Computed values

Calculations on an O atom (in a molecule with no bond to the surface; bonded to C; accepting 2 H bonds from O) of intact adsorbed hexafluoroacetylacetone (enol) on (101) face of alpha-cristobalite SiO2 carrying 4.9 hydroxyls per square nanometre as single silanols (at a coverage of 0.61/nm²) with HSE06 ΔSCF on r2SCAN+rVV10 geometries (remark: not checked against measurements) yield a core-level O 1s binding-energy shift (relative to O bonded to C in gaseous Hhfac) of 0.02 eV.

Calculations on an O atom (neighbours Ga at 1.84 Å (which has 4 O), In at 2.05 Å (4 O), In at 2.20 Å (6 O)) in non-crystalline InGaZnO4 formed by cooling at 270 kelvin per picosecond (quenched structure 2, no defects) with LAK ΔSCF on r2SCAN geometries (remark: not checked against measurements; a learned potential made the glass) yield a core-electron binding energy shift ΔCEBE of O 1s from the O mean in the defect-free film of 0.30 eV.

With r2SCAN ΔSCF on r2SCAN+rVV10 geometries, we obtain for an O atom (bonded to C, and to Ru of the surface) of intact adsorbed benzaldehyde on O-precovered Ru(0001) (0.25 ML, hcp sites, 2×2) (at a coverage of 0.99/nm²) (remark: not checked against measurements; a bond of the surface opens) a core-level O 1s binding-energy shift (relative to O bonded to C in gaseous benzaldehyde, after adding the adsorbate-free surface's work function) of -1.87 eV, an initial-state part of the O 1s shift (relative to O bonded to C in gaseous benzaldehyde, after adding the adsorbate-free surface's work function) of 1.15 eV and a final-state (screening) part of the O 1s shift (relative to O bonded to C in gaseous benzaldehyde, after adding the adsorbate-free surface's work function) of -3.02 eV.

With r2SCAN ΔSCF, we obtain for interstitial nickel (Ni_i) in baddeleyite-type hafnium oxide (charge 0, atom: O with 1 Ni at 1.87 Å and 3 Hf at 2.09 to 2.21 Å, 1.9 Å from the defect) (remark: such values missed their lab check) an O 1s core-level shift relative to the same site in the perfect crystal of 0.75 eV, a ΔE_B(O 1s) relative to the perfect-crystal O site average of 0.51 eV, an O 1s BE shift due to initial-state effects, relative to the same lattice site in the pristine bulk of 0.85 eV and a screening contribution to the O 1s binding-energy shift with respect to the corresponding site in the pristine crystal of -0.10 eV.

Calculations on an O atom (bonded to 1 Si at 1.62 Å and 1 Hf at 2.02 Å with an angle of 164°; at the interface) in a stack of (100)-oriented orthorhombic HfO2 on amorphous SiO2 with r2SCAN ΔSCF on HSE06 geometries (remark: atoms' shifts narrowly missed their lab check; one small model of the interface) yield an O 1s BE shift (vs. mean line inside orthorhombic HfO2) of 0.39 eV.

With HSE06 ΔSCF, we obtain for an O atom (bonded to 1 C at 1.20 Å; bonded to the added C; 1.8 Å into the amorphous SiO2 from the interface) at interstitial C (charge 0; 0.8 Å into the amorphous SiO2 from the interface) in a stack of SiO2 on 4H-SiC(11-20) (remark: atoms' shifts narrowly missed their lab check; one small model of the interface; atoms move off their sites) an O 1s BE shift (reference: mean peak position inside the amorphous SiO2, defect absent) of -1.63 eV.

Calculations on a vacant yttrium site (VY) in cubic yttrium oxide (charge -3, on the Y site with 6 O at 2.28 Å, atom: O with 3 Y at 2.13 to 2.24 Å, 2.6 Å from the defect) with r2SCAN ΔSCF (remark: such values missed their lab check) yield an O 1s core-level shift relative to the perfect crystal of -1.47 eV, an initial-state O 1s binding-energy shift with respect to the pristine crystal of -1.46 eV and a ΔE_B(O 1s) due to final-state effects (vs. the pristine host) of -0.01 eV.

With LAK ΔSCF on r2SCAN geometries, we obtain for an O atom (neighbours Ga at 1.82 Å (which has 4 O), Zn at 1.92 Å (4 O), Zn at 1.93 Å (4 O); 2.99 Å from the defect) at an O vacancy (charge 0; the missing O was bonded to 4 Zn; nearest metals Zn at 1.5 Å, Zn at 1.5 Å, Zn at 1.8 Å, Ga at 2.9 Å and Zn at 3.0 Å) in amorphous Ga-Zn oxide (Ga:Zn = 1:2) (remark: not checked against measurements; a learned potential made the glass) a core-electron binding energy shift ΔCEBE of O 1s from the O mean in the defect-free film of -0.69 eV.

Calculations on zirconium-site arsenic (AsZr) in baddeleyite (zirconia) (charge +1, atom: O with 3 Zr at 2.05 to 2.11 Å, 3.0 Å from the defect) with r2SCAN ΔSCF (remark: such values missed their lab check) yield an O 1s core-level shift relative to the same site in the perfect crystal of -0.50 eV, a ΔE_B(O 1s) relative to the perfect-crystal O site average of -0.28 eV, an O 1s BE shift due to initial-state effects, relative to the same lattice site in the pristine bulk of -0.54 eV and a screening contribution to the O 1s binding-energy shift with respect to the corresponding site in the pristine crystal of 0.04 eV.

With r2SCAN ΔSCF, we obtain for an O atom (of a hydroxyl; neighbours In at 2.30 Å (which has 6 O), In at 2.33 Å (5 O), In at 2.33 Å (5 O); H at 0.971 Å; 0.97 Å from the defect) at interstitial H (charge -1; as a hydroxyl; nearest metals Zn at 2.5 Å, In at 2.7 Å, In at 2.7 Å, In at 2.9 Å and Ga at 3.1 Å) in amorphous In-Ga-Zn oxide (In:Ga:Zn = 4:2:3) (remark: a learned potential made the glass; it may ionize in a larger cell; metals trap two of the electrons, and in HSE06 such forms are almost never as stable as charge +1; without the cell's charged background, about 0.2 eV higher per unit of positive charge) a core-electron binding energy shift ΔCEBE of O 1s from the O mean in the defect-free film of 1.03 eV.

With HSE06 ΔSCF on r2SCAN geometries, we obtain for an O atom (neighbours Zn at 1.91 Å (which has 3 O), Zn at 1.95 Å (4 O), Zn at 2.00 Å (4 O), Zn at 2.07 Å (5 O); 2.73 Å from the defect) at an O vacancy (charge 0; the missing O was bonded to 1 In and 3 Zn; nearest metals In at 1.9 Å, Zn at 2.0 Å, Zn at 2.5 Å, Zn at 2.6 Å and Zn at 3.3 Å) in amorphous In-Zn oxide (In:Zn = 1:2) (remark: not checked against measurements; a learned potential made the glass; the structure isn't a minimum in HSE06; includes a lasting rearrangement of the glass) a core-electron binding energy shift ΔCEBE of O 1s from the O mean in the defect-free film of 0.59 eV.

Calculations on an O atom (bonded to 1 Zr at 2.08 Å and 2 Hf at 2.12 to 2.16 Å; 4.4 Å into the amorphous Hf0.5Zr0.5O2 from the SiO2/Hf0.5Zr0.5O2 interface nearest the channel's upper face) in a stack of Hf0.5Zr0.5O2/SiO2 bilayer on (001) silicon with HSE06 ΔSCF (remark: atoms' shifts narrowly missed their lab check; one small model of the interface; includes this model's interface dipole) yield an O 1s binding energy shift with respect to the average peak position within the amorphous SiO2 on the upper surface of the channel of -1.73 eV.

Calculations on an O atom (neighbours Ga at 1.95 Å (which has 5 O), Ga at 2.09 Å (5 O), In at 2.13 Å (4 O), In at 2.32 Å (6 O); 2.85 Å from the defect) at interstitial H (charge -1; as H on metal; nearest metals In at 1.8 Å, In at 2.6 Å, In at 3.2 Å, In at 3.4 Å and Ga at 3.4 Å) in amorphous 1:2:1 indium-gallium-zinc oxide with HSE06 ΔSCF on r2SCAN geometries (remark: not checked against measurements; a learned potential made the glass; usually not the lowest form at this charge; without the cell's charged background, about 0.2 eV higher per unit of positive charge) yield a core-electron binding energy shift ΔCEBE of O 1s from the O mean in the defect-free film of -0.17 eV.

Calculations on interstitial oxygen complexed with silicon-site aluminum (O_i–Al_Si) in β-silicon nitride (charge -1, atom: O with 1 N at 1.51 Å and 1 Al at 1.88 Å, part of the defect) with PBEsol ΔSCF on r2SCAN geometries (remark: such values missed their lab check) yield an O 1s core-level shift with respect to O_N in the +1 charge state of -3.56 eV.

With PBEsol ΔSCF on HSE06 geometries, we obtain for an O atom (bonded to 2 Si at 1.61 Å with an angle of 123°; 3.5 Å from the defect's centre; 0.4 Å into the amorphous SiO2 from the interface) at a Si dangling bond (backed by three Si, a centre of the Pb family) (charge +1; 2.6 Å into the Si from the interface) in a stack of Si(110)–SiO2 interface model 2 (remark: atoms' shifts narrowly missed their lab check; one small model of the interface) a ΔBE (O 1s, same atom, with defect minus without) of 0.35 eV, a ΔE_B^initial(O 1s) vs. the same atom without the defect of 0.43 eV and an O 1s ΔBE, final-state part (with defect minus without, same atom) of -0.08 eV.

With LAK ΔSCF on r2SCAN geometries, we obtain for an O atom (neighbours In at 2.07 Å (which has 4 O), In at 2.11 Å (5 O), In at 2.17 Å (6 O); 2.59 Å from the defect) at an O vacancy holding one H (charge +1; as H on metal; the missing O was bonded to 3 In; nearest metals In at 1.9 Å, In at 2.3 Å, In at 2.4 Å, In at 3.4 Å and In at 4.0 Å) in amorphous In2O3 (remark: not checked against measurements; a learned potential made the glass; without the cell's charged background, about 0.2 eV higher per unit of positive charge) a core-electron binding energy shift ΔCEBE of O 1s from the O mean in the defect-free film of -0.04 eV.

Calculations on an O atom (in ClMoO2; bonded to Mo, and to Si of the surface) of reacted MoO2Cl2 (split into ClMoO2 (on Ge and Si) and Cl (on Si)) on clean p(2×2)-reconstructed Si0.5Ge0.5(100) surface with asymmetric dimers (at a coverage of 0.82/nm²) with HSE06 ΔSCF on r2SCAN+rVV10 geometries (remark: not checked against measurements; one random arrangement of the alloy; other products may be lower; less sure, as electrons probably drifted into a level that the hole pulls down) yield an O 1s binding energy shift relative to O bonded to Mo in gas-phase MoO2Cl2 of -2.56 eV.

Calculations on an O atom (bonded to 2 Hf at 2.11 to 2.27 Å and 2 Zr at 2.19 to 2.23 Å; 2.6 Å from the defect's centre; 4.1 Å into the orthorhombic Hf0.5Zr0.5O2 from the electrode's outer plane that the polarization points away from) at interstitial H (2.2 Å into the orthorhombic Hf0.5Zr0.5O2 from the electrode's outer plane that the polarization points away from) in a stack of TiN(111)/o-Hf0.5Zr0.5O2/TiN(111) capacitor with 5.6 excess O atoms/nm² with r2SCAN ΔSCF (remark: atoms' shifts narrowly missed their lab check; one small model of the interface; the oxide has a head-to-head domain wall) yield a ΔBE (O 1s, same atom, with defect minus without) of -0.16 eV.

With HSE06 ΔSCF on r2SCAN geometries, we obtain for germanium-site molybdenum (MoGe) in tetragonal germanium dioxide (charge +2, atom: O with 1 Mo at 1.85 Å and 2 Ge at 1.94 to 2.04 Å, 1.8 Å from the defect) (remark: such values missed their lab check) an O 1s core-level shift relative to the perfect crystal of 1.18 eV.

With PBEsol ΔSCF on r2SCAN geometries, we obtain for a vacant nitrogen site complexed with nitrogen-site oxygen (VN–ON) in wurtzite aluminum nitride (P63mc, No. 186) (charge 0, atom: O with 4 Al at 1.83 to 2.10 Å, part of the defect) (remark: such values missed their lab check) an O 1s core-level shift with respect to O_N in the +1 charge state of -1.47 eV.

Calculations on an O atom (bonded to 2 Al at 1.76 to 1.84 Å and 1 Zn at 2.03 Å; 0.3 Å into the amorphous Al2O3 from the interface) in a stack of amorphous Al2O3 on an amorphous InGaZnO4 substrate with r2SCAN ΔSCF on HSE06 geometries (remark: atoms' shifts narrowly missed their lab check; one small model of the interface; the band offset between the layers probably has the wrong sign) yield a ΔBE(O 1s) vs. the amorphous InGaZnO4 interior mean of 0.23 eV.

With HSE06 ΔSCF, we obtain for an O atom (bonded to 1 Al at 1.85 Å and 2 Zr at 2.04 to 2.15 Å; 2.9 Å from the defect's centre; 1.7 Å into the amorphous ZrO2 from the interface) at an O vacancy (charge 0; 3.1 Å into the amorphous ZrO2 from the interface) in a stack of amorphous ZrO2 on amorphous Al2O3 (remark: atoms' shifts narrowly missed their lab check; one small model of the interface; includes a wider rearrangement of the stack) an O 1s BE shift (reference: mean peak position inside the amorphous ZrO2, defect absent) of 0.66 eV.

With LAK ΔSCF on r2SCAN geometries, we obtain for an O atom (neighbours Zn at 1.98 Å (which has 4 O), Zn at 2.00 Å (4 O), Zn at 2.06 Å (4 O), Zn at 2.09 Å (4 O)) in amorphous In-Zn oxide (In:Zn = 1:3) (defect-free, quenched sample 1) (remark: not checked against measurements; a learned potential made the glass) a core-electron binding energy shift ΔCEBE of O 1s from the O mean in the defect-free film of -0.10 eV.

Calculations on an O atom (neighbours Zn at 1.91 Å (which has 3 O), Zn at 1.96 Å (4 O), Zn at 1.98 Å (4 O), Zn at 2.02 Å (4 O); 2.9 Å from the defect) at an O vacancy (charge +2; the missing O was bonded to 1 In, 1 Ga and 1 Zn; nearest metals In at 2.2 Å, Zn at 2.3 Å, Ga at 2.8 Å, Zn at 3.1 Å and Zn at 3.4 Å) in amorphous 1:1:4 indium-gallium-zinc oxide with r2SCAN ΔSCF (remark: not checked against measurements; a learned potential made the glass; without the cell's charged background, about 0.2 eV higher per unit of positive charge) yield a core-electron binding energy shift ΔCEBE of O 1s from the O mean in the defect-free film of 0.89 eV.

With HSE06 ΔSCF on r2SCAN geometries, we obtain for an O atom (neighbours Ga at 1.90 Å (which has 4 O), Ga at 2.00 Å (4 O), Ga at 2.12 Å (4 O), Ga at 2.14 Å (5 O); 2.28 Å from the defect) at an O vacancy (charge 0; the missing O was bonded to 3 Ga; nearest metals Ga at 1.5 Å, Ga at 1.7 Å, Ga at 2.0 Å, Ga at 2.8 Å and Ga at 3.1 Å) in non-crystalline Ga2O3 (remark: not checked against measurements; a learned potential made the glass) a core-electron binding energy shift ΔCEBE of O 1s from the O mean in the defect-free film of 0.65 eV.

Calculations on an O atom (bonded to 2 Al at 1.71 to 1.87 Å with an angle of 90°; 0.0 Å from the defect's centre; 1.3 Å into the amorphous Al2O3 from the interface) at an O dangling bond (backed by one Al) (charge -1; 1.3 Å into the amorphous Al2O3 from the interface) in a stack of monolayer MoS2 capped with amorphous Al2O3 with HSE06 ΔSCF on HSE06+D3(BJ) geometries (remark: atoms' shifts narrowly missed their lab check; one small model of the interface) yield a ΔBE (O 1s, same atom, with defect minus without) of -3.29 eV.

Calculations on an O atom (neighbours Ga at 1.94 Å (which has 3 O), In at 2.21 Å (6 O), In at 2.29 Å (6 O), In at 2.30 Å (6 O); 2.97 Å from the defect) at an O vacancy holding one H (charge +1; as H on metal; the missing O was bonded to 1 In and 2 Ga; nearest metals Ga at 2.1 Å, Ga at 2.4 Å, In at 2.7 Å, Zn at 3.2 Å and Zn at 3.2 Å) in amorphous 2:1:2 indium-gallium-zinc oxide with r2SCAN ΔSCF (remark: not checked against measurements; a learned potential made the glass; without the cell's charged background, about 0.2 eV higher per unit of positive charge) yield a core-electron binding energy shift ΔCEBE of O 1s from the O mean in the defect-free film of 0.30 eV.

Calculations on aluminum-site scandium (ScAl) in corundum (alumina) (charge 0, atom: O with 3 Al at 1.84 to 1.98 Å and 1 Sc at 2.13 Å, 2.1 Å from the defect) with r2SCAN ΔSCF (remark: such values missed their lab check) yield an O 1s core-level shift relative to the perfect crystal of -0.26 eV, an initial-state O 1s binding-energy shift with respect to the pristine crystal of -0.10 eV and a ΔE_B(O 1s) due to final-state effects (vs. the pristine host) of -0.16 eV.

With LAK ΔSCF on r2SCAN geometries, we obtain for an O atom (of a hydroxyl; neighbours Zn at 2.01 Å (which has 4 O), Zn at 2.08 Å (5 O), In at 2.36 Å (6 O); H at 0.970 Å; 0.97 Å from the defect) at interstitial H (charge +1; as a hydroxyl; nearest metals Zn at 2.4 Å, Zn at 2.6 Å, Zn at 2.9 Å, In at 2.9 Å and In at 3.4 Å) in amorphous 1:1:2 indium-gallium-zinc oxide (remark: a learned potential made the glass; without the cell's charged background, about 0.2 eV higher per unit of positive charge) a core-electron binding energy shift ΔCEBE of O 1s from the O mean in the defect-free film of 2.09 eV.